DFT results

Calculations on an O atom (bonded to 1 Ga and 3 Zn; 3.22 Å from the defect) at an O vacancy holding two H (charge +2; as one H on metal and a hydroxyl; the missing O was bonded to 4 Zn; nearest metals Zn at 2.1 Å, Zn at 2.2 Å, Zn at 2.3 Å, Zn at 2.8 Å and Zn at 3.7 Å) in a-GaZnO (Ga:Zn = 1:5) with HSE06 on r2SCAN geometries (remark: such values missed their lab check; a learned potential made the glass) yield a nuclear quadrupole coupling constant C_Q of ¹⁷O of -2.92 MHz. With r2SCAN + spin-orbit coupling + Boltzmann transport with a constant mean free path, we obtain for NbBe2 [Fd-3m] (r2SCAN structure) (remark: the same calculation in r2SCAN missed its lab check) an apparent carrier conc. n_Hall at 295 K (from magnitude of avg. RH) of 1.83 ×10²² cm⁻³ and a Hall mobility at 295 K divided by the mean free path in nm of 1.78 cm2/V·s. Calculations on a copper atom occupying a silicon lattice site (Cu_Si) in 4H-carborundum [P63mc] (4H polytype, charge -2, spin 1/2, on the hexagonal site of Si, about Cs symmetry, nucleus: Si with 4 C at 1.85 to 1.91 Å, 3.05 Å from the atom with the most spin, mean of 2 alike) with PBEsol on HSE06 geometries yield a Voronoi spin population of the atom of 0.018 electrons. Calculations on AlH2Cl(a) → AlH2(a) + Cl(a) on the Al-terminated (001) face of θ-CuAl2 with harmonic transition-state theory on optB88-vdW//rev-vdW-DF2 (remark: the same calculation in rev-vdW-DF2 missed its lab check on barriers) yield a log10(k1/s⁻¹), forward step, T = 200 °C of 11.0, a log10(k1/s⁻¹), forward step, T = 300 °C of 11.3, a log10(k1/s⁻¹), forward step, T = 400 °C of 11.5, a base-10 logarithm of the per-site reverse rate constant in s⁻¹ at 300 °C and unit coverages of 10.8 and a log10 of the reaction probability per gas-surface collision at 300 °C of 0.0. Calculations on a fluorine atom occupying an oxygen lattice site (F_O) in θ-aluminum(III) oxide [C2/m] (charge 0, spin 1/2, on the O site with 3 Al at a mean 1.79 Å, about Cs symmetry, nucleus: Al with 6 O at 1.84 to 2.01 Å, 3.23 Å from the atom with the most spin, mean of 2 alike) with r2SCAN on HSE06 geometries (remark: this charge is never the stable one) yield a Voronoi spin population of the atom of 0.006 electrons. Calculations on the reaction O-H* + Ru(EtCp)2 → O-Ru(EtCp)* + EtCpH (Ru(EtCp)2 = bis(ethylcyclopentadienyl)ruthenium) at a full inhibitor layer of HCOOH (bound by HCOOH + OH* → CHO2* + H2O; 1.4 per nm²), less one molecule per cell, on methylated amorphous SiO2 (a model of SiOCH), with 2.8 Si-CH3 and 1.4 OH per nm² (1.45 nm² cell) with HSE06-D3(BJ)//r2SCAN+rVV10 (remark: not checked against measurements; one patch of a glass that a learned potential made; the slab may have a lower form) yield an ETS − E(separated reactants) of 1.93 eV, an activation barrier relative to the adsorbed state of 2.70 eV, a ΔETS, inhibited minus uninhibited surface, each at its best site of 0.69 eV, a final-state energy with products adsorbed, relative to reactants at infinite separation of 1.23 eV and an E(separated products) − E(separated reactants) of 2.47 eV. With scalar-relativistic Hartree-Fock, we obtain for an isolated pair of neutral C and Si atoms (lowest electronic state found, head-on collision, by centre-of-mass energy) (remark: not checked against measurements) a classical turning point at 1 eV of 1.358 angstrom, a classical turning point at 3 eV of 1.296 angstrom, a classical turning point at 10 eV of 1.156 angstrom, a classical turning point at 30 eV of 0.950 angstrom, a classical turning point at 100 eV of 0.674 angstrom and a classical turning point at 300 eV of 0.4664 angstrom. With ωB97X-D3(BJ), we obtain for the gas-phase abstraction SiBr4 + SiH3 → SiBr3 + SiH3Br a doublet TS entropy relative to isolated reactants (T = 298 K, p = 1 bar) of -128.1 J/(mol K) and a vibrational zero-point component of Δ‡H on the doublet PES referenced to the separated reactants of 3.9 kJ/mol. Calculations on aqueous Si–N bond cleavage in Si(NH2)3-NHSiH3 (Si3N4 cluster model) by H2O with the assistance of NH3 (3 further explicit waters, etchant at 1 mol/L, associative path) with ωB97M-V/C-PCM//B3LYP-D4 (remark: this method missed its lab check; ωB97M-V's Si-N barriers are far below those from measured etch rates) yield a maximum Gibbs energy rise from the reactants or any minimum to a later transition state at 25 °C of 88.0 kJ/mol and a lg(k/s⁻¹) per bond from Eyring theory at 25 °C and c(etchant) = 1 mol/L of -2.6. With RPBE ΔSCF on r2SCAN+rVV10 geometries, we obtain for a Ga atom (bonded to 3 C, and to N of the surface) of intact adsorbed GaMe3 on clean TiN(100) surface (coverage 0.86 per nm²) (remark: not checked against measurements; the hole is probably overscreened in this small cell) a core-level Ga 2p3/2 binding-energy shift (relative to Ga bonded to 3 C in gaseous GaMe3, after adding the adsorbate-free surface's work function) of -3.07 eV. With r2SCAN meta-GGA, we obtain for substitutional molybdenum (Mo_Ru) in hexagonal close-packed elemental ruthenium (remark: the same calculation in PBEsol missed its lab check) a lowest eigenvalue of the elastic dipole tensor (positive for lattice expansion) of 3.8 eV, a second-largest principal component of the elastic dipole tensor (positive if the defect expands the lattice) of 3.8 eV and a highest principal component of the elastic dipole tensor, P_max (positive for expansion of the host) of 4.7 eV. With HSE06 on r2SCAN geometries, we obtain for a Ga atom (bonded to 4 O at 1.80 to 1.92 Å) in a-GaZnO (Ga:Zn = 1:1) (defect-free, quenched sample 2) (remark: such values missed their lab check; a learned potential made the glass) a C_Q (e²qQ/h) of ⁷¹Ga of -13.2 MHz. Calculations on the gas-phase ligand exchange Pt(MeCp)(CH3)3 + SiH2Cl2 → PtH(MeCp)(CH3)2 + SiHCl2CH3 with transition-state theory with Eckart tunneling on r2SCAN-D4//ωB97X-D3(BJ) (remark: not checked against measurements; part of the path wasn't followed, so the barrier may be higher) yield a log10 rate constant (cm3 molecule-1 s-1, 100 °C, high-P limit) of -33.8, a log10 rate constant (cm3 molecule-1 s-1, 200 °C, high-P limit) of -30.1, a log10 rate constant (cm3 molecule-1 s-1, 300 °C, high-P limit) of -27.6 and a log10 rate constant (cm3 molecule-1 s-1, 400 °C, high-P limit) of -25.9. With RPBE//rev-vdW-DF2, we obtain for the dissociation of adsorbed MoF into adsorbed Mo and F on Si-terminated hexagonal MoSi2(10-11) (remark: this method puts whole depositions too far uphill) a surface reaction energy ΔE, each adsorbate in its own cell of 0.76 eV. Calculations on an In atom (bonded to 4 O and 1 H; to 5 O without the defect; 2.15 Å from the defect) at an O vacancy holding one H (charge +1; as H on metal; the missing O was bonded to 2 In and 1 Ga; nearest metals Ga at 1.8 Å, In at 2.3 Å, In at 2.7 Å, Zn at 3.2 Å and In at 3.5 Å) in a-InGaZnO4 at a low density of 4.75 g/cm³ with LAK on r2SCAN geometries (remark: such values missed their lab check, which had only other elements; a learned potential made the glass) yield a quadrupole coupling constant C_Q of ¹¹⁵In of 489 MHz. With ωB97M-V/SMD//B3LYP-D4 with 12 explicit outer waters, we obtain for aqueous [Cu(C5HF6O2)(H2O)2] (tetrahedral, singlet, ligand bound by 2 carbonyl O; ligand, in any protonation state: hexafluoroacetylacetonate) a sum of IAO charges on the outer-shell water molecules of 0.01 e. Calculations on the gas-phase dissociative ionization e⁻ + Hthd → (CH3)2CC(OH)CHC(O)C(CH3)3 + CH3⁺ + 2 e⁻ (parent molecule: 2,2,6,6-tetramethyl-3,5-heptanedione (enol)) with PBE0-D3(BJ)//ωB97X-D3(BJ) yield a reaction threshold energy from thermochemistry at 0 K of 12.96 eV. Calculations on the SiF adlayer on the Si-terminated TaSi2(10-12) surface (1.53 nm² cell) with optB88-vdW//rev-vdW-DF2 (remark: not checked against measurements; the surface itself rearranges; at best metastable in rev-vdW-DF2) yield a mean formation energy per adsorbate at 12.4 per nm², referenced to HF(g), SiH4(g) and H2(g) of -1.17 eV. Calculations on BiZr [Cmcm] (r2SCAN structure, axes a < b < c) with LAK yield a ballistic conductance per unit area across the (001) plane of 0.275 ×10¹⁵ S/m², a ballistic conductance per unit area across the (100) plane of 0.248 ×10¹⁵ S/m², a ballistic conductance per unit area across the (010) plane of 0.206 ×10¹⁵ S/m², a ballistic conductance per unit area across the (110) plane of 0.243 ×10¹⁵ S/m², a ballistic conductance per unit area across the (101) plane of 0.250 ×10¹⁵ S/m² and a ballistic conductance per unit area across the (011) plane of 0.238 ×10¹⁵ S/m². With r2SCAN+rVV10, we obtain for atomic H adsorbed on fluorinated monoclinic HfO2(001), with 7.6 bridging F per nm² (coverage 0.95 per nm²) (remark: one of several forms of this termination; the surface is metastable, as it has a lower form) a net atoms-in-molecules (Bader) charge on the adsorbate of 0.61 e, an E_vac(after adsorption) − E_vac(before adsorption) of -0.66 eV and a modulus of the adsorbate's Hirshfeld-projected spin magnetic moment of 0.00 Bohr magnetons. Calculations on the gas-phase reaction BEt3 + NH3 → BEt2(NH2) + C2H6 with transition-state theory on ωB97M-V//PBE0-D3(BJ) (remark: not checked against measurements; the barrier from the reactants' complex may be much higher) yield a log10(k′/s⁻¹), with k′ the pseudo-first-order rate constant at 100 Pa co-reactant and 200 °C of -8.2, a log10(k′/s⁻¹), with k′ the pseudo-first-order rate constant at 100 Pa co-reactant and 300 °C of -6.4 and a log10(k′/s⁻¹), with k′ the pseudo-first-order rate constant at 100 Pa co-reactant and 400 °C of -5.0. With DFT-LDA, we obtain for Y-substituted wurtzite GaN (16.7% cation-site substitution) (stress-free, one quasi-random Ga40Y8N48 cell) (remark: not checked against measurements) a longitudinal acoustic velocity along c (open circuit) of 7.07 km s⁻¹. Calculations on the band of the antisymmetric Ga-N stretch of NH bonded to three Ga (mixed with the skeletal bend at NH bonded to three Ga; one mode per cell) at the reacting site before the step H* + H* → H2(g) (at two bonded surface atoms (Ga-H and N-H)) on otherwise clean GaN(10-10) (1.3 nm² cell) with r2SCAN+rVV10 (remark: not checked against measurements; less sure, as it couples to atoms that were held) yield an IR intensity per cell from the dynamic dipole normal to the surface of 0.0 km/mol. Calculations on interstitial germanium (Ge_i) in diamond cubic elemental silicon [Fd-3m] (charge +2, atom: Si with 4 Si at 2.35 to 2.45 Å and 1 Ge at 2.50 Å, 2.5 Å from the defect) with HSE06 ΔSCF on r2SCAN geometries (remark: such values missed their lab check; one k-point can split like atoms by about 0.3 eV; the frozen core may make Si's shifts 10 to 20% too large) yield a Si 2p binding energy shift with respect to the pristine bulk of 1.06 eV.